{"formula": "interface of In0.125Ga0.875As0.125Sb0.875 with InAlAs (6.25% In) (substrate: In0.55Ga0.45As(001))", "xc": "HSE06 with spin–orbit coupling", "conduction band offset (In0.0625Al0.9375As relative to In0.125Ga0.875As0.125Sb0.875) [eV]": -0.0688, "valence band offset (In0.125Ga0.875As0.125Sb0.875 relative to In0.0625Al0.9375As) [eV]": 1.20, "computed bandgap of In0.125Ga0.875As0.125Sb0.875 [eV]": 0.518, "computed bandgap of In0.0625Al0.9375As [eV]": 1.65}
{"formula": "interface between Sc(0001) and CaF2(110)", "xc": "r2SCAN+rVV10", "interface distance d_int [angstrom]": 2.37}
{"formula": "orthorhombic AlGaN2(110) [wurtzite (10-10)] with an orthorhombic TiSi(210) overlayer, fit 2", "xc": "r2SCAN+rVV10 with HSE06 band edges", "remark": "this method failed a lab check: a barrier's change between two metals on one substrate", "electron Schottky barrier [eV]": 1.86, "hole Schottky barrier [eV]": 2.53}
{"formula": "cubic NaCl(110)/cubic Cu3TaS4(110) heterojunction, fit 2", "xc": "r2SCAN+rVV10 with HSE06 band edges", "valence band offset (NaCl relative to Cu3TaS4) [eV]": -2.64, "conduction band offset (NaCl relative to Cu3TaS4) [eV]": 1.20}
{"formula": "film of orthorhombic PtSi(100) on hexagonal GaN(10-10)", "xc": "r2SCAN+rVV10", "shortest interatomic distance across the interface [angstrom]": 1.74, "dipole potential step across the interface [eV]": 0.453}
{"formula": "F-43m GaP(110) on I-42d CuGaSe2(110)", "xc": "r2SCAN+rVV10 with HSE06 band edges", "valence band offset (GaP relative to CuGaSe2) [eV]": -0.194, "conduction band offset (GaP relative to CuGaSe2) [eV]": 0.655}
{"formula": "In2ClF", "sg": "Pmc21, orthorhombic", "xc": "HSE06", "computed smallest direct gap [eV]": 1.86, "computed Eg (with SOC) [eV]": 0.73}
{"formula": "film of tetragonal InPS4(100) on tetragonal SnO2(101)", "xc": "r2SCAN+rVV10", "ideal work of separation (W_sep) [J m⁻²]": 0.613, "shortest interatomic distance across the interface [angstrom]": 2.10, "dipole potential step across the interface [eV]": -0.0659}